Calculated properties

rhenium tungsten oxide (ReW2O9) (P-3m1, No. 164) (uniaxial strain ε = -3% along [11-20]) was studied in SCAN, where its average DOS within approximately ±0.4 eV of the Fermi level equals 0.140 states/eV per atom, its E(ε) − E(0) equals 9.692 meV atom⁻¹ and its uniaxial tensile stress (negative in compression) equals -7.394 GPa.
Within WC, the Mn-Fe-Pt compound MnFePt (Fmm2, No. 42) is found to have an average DOS within approximately ±0.4 eV of the Fermi level of 1.158 states/eV per atom and a largest local spin magnetic moment μ_spin of 2.442 μB.